First-principles data

DFT-PBEsol predicts that Al substituting for Cu at the metastable form of the Σ5 (310)[001] symmetric tilt grain boundary in θ-CuAl2 (one antisite atom per 0.91 nm²) (remark: not checked against measurements) has a Rice-Wang Δ(2γ_int) per antisite atom, negative if embrittling, with the antisite atom at its most stable site on either fracture surface of -0.65 eV.
RPBE gives Ti substituting for Si at the coincidence interface of C54 TiSi2(001) with Ru(0001) (one antisite atom per 0.79 nm², matched at 1:3 surface cells, rotated by 29.9°, Ru strained by 2% and 1.4%, with a the shortest axis and c the longest) (remark: the same calculation in r2SCAN missed its lab check; an idealized interface, with no sites tried inside the Ru; the conductor would break within itself first) a Rice-Wang change in the work of separation per antisite atom, antisite on the Ru fracture surface (negative if embrittling) of -0.14 eV.
RPBE gives Ti substituting for Si at the coincidence interface of C54 TiSi2(001) with bcc Ta(110) (one antisite atom per 1.18 nm², matched at 6:15 surface cells, rotated by 10.7°, Ta strained by 1.6% and 0.2%, with a the shortest axis and c the longest) (remark: the same calculation in r2SCAN missed its lab check; an idealized interface, with no sites tried inside the Ta; the conductor would break within itself first) a Rice–Wang change in the work of separation per antisite atom on the TiSi<sub>2</sub> fracture surface (negative if embrittling) of 0.07 eV.
RPBE+D4 gives Cu substituting for Al at the coincidence interface of Al-terminated θ-CuAl2(001) with two sheets of graphene (1 antisite per 1.08 nm² of interface, 3:20 coincidence of surface cells, twist angle 15°, in-plane strains of 3.5% and -0.4% in graphene) (remark: the same calculation in r2SCAN missed its lab check; an idealized interface, with no sites tried inside the graphene) a Rice–Wang change in the work of separation per antisite atom on the CuAl<sub>2</sub> fracture surface (negative if embrittling) of -0.06 eV.
RPBE gives Mo substituting for Si at the coincidence interface of tetragonal MoSi2(110) with Ti-terminated TiN(111) (one antisite atom per 0.71 nm², matched at 4:9 surface cells, rotated by 0.1°, TiN strained by 0.9% and 0.6%) (remark: the same calculation in r2SCAN missed its lab check; an idealized interface, with no sites tried inside the TiN; the conductor would break within itself first) a Rice–Wang change in the work of separation per antisite atom on the TiN fracture surface (negative if embrittling) of 1.60 eV.
DFT (r2SCAN) gives Al on a grain-boundary Sc site in L12 Al<sub>3</sub>Sc (Σ11 symmetric tilt, plane (113), axis [1-10]) (1 antisite/1.11 nm²) (remark: not checked against measurements) a Rice-Wang Δ(2γ_int) per antisite atom, negative if embrittling, with the antisite atom at its most stable site on either fracture surface of -0.22 eV, a change in W<sub>sep</sub> per unit area, antisite at its most stable site on whichever fracture surface it prefers of -0.03 J/m^2 and a ΔE<sub>seg</sub> (free surface) for an antisite atom moving from a bulk Al<sub>3</sub>Sc substitutional site to its lowest-energy site on either fracture surface, negative if bound of -1.23 eV.
DFT (r2SCAN) predicts that Cu substituting for Al at the metastable form of the coincidence interface of Al-terminated θ-CuAl2(001) with Ta-terminated WC-type TaN(0001) (one antisite atom per 1.08 nm², matched at 3:15 surface cells, rotated by 15°, TaN strained by 0.1% and -3.7%) (remark: this method missed its lab check; an idealized interface, with no sites tried inside the TaN; the clean interface may be only metastable; the host has moments that may be an artifact; the conductor would break within itself first; the fracture surfaces are metastable) has a Rice–Wang change in the work of separation per antisite atom on the CuAl<sub>2</sub> fracture surface (negative if embrittling) of -0.77 eV and an areal change in work of separation, antisite atom on the CuAl<sub>2</sub> fracture surface of -0.11 J/m^2.
DFT-PBEsol predicts that Co-for-Si substitution at the Σ11 (113)[1-10] symmetric tilt grain boundary in cubic fluorite-type CoSi<sub>2</sub> (1 antisite/0.94 nm²) (remark: not checked against measurements; the fracture surfaces are metastable) has a ΔW<sub>sep</sub> per antisite atom (Rice-Wang, negative for embrittlement), antisite atom at its as-cleaved position of 0.70 eV.
DFT-PBEsol predicts that Co substituting for Si at the coincidence interface of Si-terminated CoSi2(111) with bcc Ta(110) (antisite coverage of one per 1.22 nm², surface unit cells matched 5:8, relative rotation 24.7°, 0.5% and -1.5% strain on Ta) (remark: the same calculation in r2SCAN missed its lab check; an idealized interface, with no sites tried inside the Ta; the conductor would break within itself first) has a Rice–Wang change in the work of separation per antisite atom on the CoSi<sub>2</sub> fracture surface (negative if embrittling) of 0.01 eV.
RPBE predicts that Ru_Al substitutional defect at the coincidence-site interface of RuAl(110) and Ta-terminated WC-structured TaN(0001) (antisite areal density 1/1.51 nm⁻², 6:10 coincidence-site supercell, twisted by 24.7°, with 1.6% and -0.5% strain on TaN) (remark: the same calculation in r2SCAN missed its lab check; an idealized interface, with no sites tried inside the TaN; the conductor would break within itself first) has a Rice–Wang change in the work of separation per antisite atom on the RuAl fracture surface (negative if embrittling) of 0.79 eV.
DFT (r2SCAN) predicts that substitutional Al at the Ru site of the Σ5 (310)[001] symmetric tilt grain boundary in CsCl-type RuAl (1 antisite/0.84 nm²) (remark: not checked against measurements) has a Rice-Wang Δ(2γ_int) per antisite atom, negative if embrittling, with the antisite atom at its most stable site on either fracture surface of -1.20 eV, a change in W<sub>sep</sub> per unit area, antisite at its most stable site on whichever fracture surface it prefers of -0.23 J/m^2 and a ΔE<sub>seg</sub> (free surface) for an antisite atom moving from a bulk RuAl substitutional site to its lowest-energy site on either fracture surface, negative if bound of -2.30 eV.
DFT (r2SCAN) predicts that Si-site Co at the coincidence heterointerface of CoSi<sub>2</sub>(111) (Si termination) with Ru(0001) (antisite coverage of one per 0.86 nm², surface unit cells matched 7:13, relative rotation 5.2°, 2% and 2% strain on Ru) (remark: this method missed its lab check; an idealized interface, with no sites tried inside the Ru; the conductor would break within itself first) has a Rice–Wang change in the work of separation per antisite atom on the CoSi<sub>2</sub> fracture surface (negative if embrittling) of -0.78 eV and an areal change in work of separation, antisite atom on the CoSi<sub>2</sub> fracture surface of -0.15 J/m^2.